Calculated properties

1. Ba3TiSn2O9 (P-3m1): SevenNet-l3i5 (machine-learned potential) bulk modulus 147 GPa
2. Mg2In (I4/mmm): rev-vdW-DF2 lowest optical phonon at the zone centre (negative if imaginary) 97.08 cm⁻¹
3. CoCu2 (P-62m): PBEsol formation energy 0.24 eV per atom
4. Ga3AlNSb3 (Pmm2): r2SCAN+SOC formation energy 0.03 eV per atom
5. InSbSe2 (R-3m): PBEsol bulk modulus 47 GPa
6. AgAlGeS4 (I-4): r2SCAN+D3(BJ) (remark: doubtful: it includes the strain energy of another functional's geometry) formation energy -0.75 eV per atom
7. BaPdGe2 (R-3m): r²SCAN lattice constant a 4.308 Å, lattice constant c 17.85 Å, density 6.757 g/cm³, mean distance to the nearest neighbour 2.782 Å
8. MgHg3S3Se (R3m): PET-OMAD-S (machine-learned potential) shear modulus (Hill average) 14.95 GPa, Young's modulus (Hill average) 41.12 GPa, elastic constant C11 79.87 GPa, elastic constant C12 44.99 GPa, elastic constant C13 39.18 GPa, elastic constant C33 86.22 GPa
9. LaZnSi (P63/mmc): PBEsol+SOC density of states within about 0.2 eV of the Fermi level 0.749 states/eV per atom
10. LaAuS3 (P21/m): SevenNet-l3i5+D3(BJ) (machine-learned potential) elastic Debye temperature 179.8 K
11. LiYAuGa (F-43m): PET-OMat-S (machine-learned potential) formation energy -0.58 eV per atom
12. Be4Zn3CdSe8 (P1): OFR2 electron effective mass 0.19 electron masses
13. RuRh (Pmmn): r2SCAN+SOC volume 13.6 Å³ per atom
14. RuCd2 (P4/mmm): MACE-MPA-0 (machine-learned potential) volume 22.3 Å³ per atom
15. Cs2KLuCl6 (Fm-3m): LDA volume 30.7 Å³ per atom
16. CoPdPt2Ni4Ge2Si2 (I4mm): PBEsol volume 12.5 Å³ per atom
17. Ga2AlBAs4 (P-42m): r²SCAN volume 20.3 Å³ per atom
18. GaAl2N3 (I-4m2): r²SCAN volume 10.7 Å³ per atom
19. Sr2AgAuO4 (C2/m), ε_biax = +1% in the (100) plane: r²SCAN (remark: without LO-TO splitting) highest zone-center phonon 547 cm⁻¹
20. NaRhO2 (R3m): PET-OMat-S (machine-learned potential) mean lattice thermal conductivity at 300 K 22.26 W/(m K), lattice thermal conductivity across the c axis at 300 K 30.09 W/(m K), lattice thermal conductivity along the c axis at 300 K 6.608 W/(m K), mean lattice thermal conductivity at 300 K with a single isotope of each element 22.28 W/(m K)
21. CoFe7 (Fm-3m): PET-OMat-S (machine-learned potential) (remark: without LO-TO splitting) highest zone-center phonon 256 cm⁻¹
22. MnGa (Pm-3m): HISS magnetic moment 2.16 μB per atom
23. Y2RuNi3 (R-3m): PET-OMat-S (machine-learned potential) shear modulus (Hill average) 46.14 GPa, Young's modulus (Hill average) 123.3 GPa, elastic constant C11 187.4 GPa, elastic constant C12 91.88 GPa, elastic constant C13 90.65 GPa, elastic constant C33 210.5 GPa
24. GaZrCN (R3m): OFR2 electron effective mass 0.45 electron masses